Calculated properties

We ran DFT-r2SCAN on a (011)-oriented surface of α-dimagnesium tricarbide and found that its surface energy γ is 0.89 J/m².

When hexagonal GaCaC3 (space group #191) is calculated with DFT-r2SCAN, the ΔH_f is -0.29 eV per atom.

We ran DFT-PBEsol on a (112)-oriented surface of tetragonal Ru2TiSc (space group #123) and found that its surface energy γ is 2.56 J/m².

When a (001)-oriented surface of monoclinic Au3Ag3Ge10P12 (space group #5) is calculated with r2SCAN+rVV10, the surface energy γ is 1.11 J/m².

When NaGaBiSb3 (space group Pnma) is calculated with DFT-HSE06, the calculated energy band gap is 0.56 eV.

When CrB-type yttrium monosilicide (space group #63) is calculated with DFT-r2SCAN, the spin polarization P of the electric current (P < 0 for minority spin) is 0.00 %, the ω_p,min over all directions is 2.09 eV, the largest principal plasma frequency is 5.63 eV, the resistivity–mean free path product is 17.7 10⁻¹⁶ Ω m², the (ρλ)_min (best transport axis) is 8.2 10⁻¹⁶ Ω m² and the resistivity scaling figure of merit ρ_0 × λ (worst axis) is 57.3 10⁻¹⁶ Ω m².

We ran r2SCAN+U on orthorhombic chromium(III) tantalate (CrTaO4) (space group #26) and found that its ΔH_f is -2.78 eV per atom.

We ran an optimally tuned hybrid with spin-orbit coupling on Cs5Ta2Nb3O10F10 (space group I4/m) and found that its calculated energy band gap is 5.04 eV.

We ran DFT-r2SCAN on SrYNiO4 (space group I4mm) and found that its ΔH_f is -2.64 eV per atom.

When monoclinic RuTiYO6 (space group #14) is calculated with DFT-HSE06, the calculated direct band gap is 2.41 eV and the calculated E_g (with SOC) is 2.36 eV.

When SbTe (space group P-3m1) is calculated with rev-vdW-DF2, the V/N is 32.5 Å³ per atom.

When Sc4Ti3O12 (space group P-1) is calculated with DFT-HSE06, the calculated energy band gap is 4.53 eV.

When scheelite-type sodium metaperiodate (space group #88) (wavelength: 248, thickness: 2000, diameter: 80, bias: 5, gap: HSE06, bands: semilocal) is calculated with AMSET (on r2SCAN's bands), the μ_n (photodiode) is 18.4 cm2/V·s and the photodiode hole mobility μ_h is 0.8 cm2/V·s.

When rhombohedral SnHgAgBa4Sb (space group #160) is calculated with r2SCAN+rVV10, the formation energy with respect to competing phases is 26 meV atom⁻¹.

When rhombohedral Be2MgS3 (space group #160) is calculated with r2SCAN+rVV10, the lattice thermal conductivity along the most conductive direction at 300 K (BTE, r2SCAN) is 9.99 W m-1 K-1.

When cubic Hf3LiN4 (space group #221) is calculated with DFT-r2SCAN, the root-mean-square Fermi speed ⟨v_F²⟩^(1/2) is 10.31 10⁵ m/s, the ω_p (E ∥ a) is 5.35 eV, the b-axis plasma energy ħω_p is 5.35 eV and the plasma energy along the c direction is 5.35 eV.